Simulation summary

C at the [1-10]-tilt Σ3 (111) symmetric grain boundary in bcc Mo, interstitial solute, 5.82×10¹⁴ atoms/cm² | r²SCAN | shortest C-Mo distance 2.11 Å | Bader charge of the C solute -1.52 e | expansion normal to the boundary, relative to the clean one 0.18 Å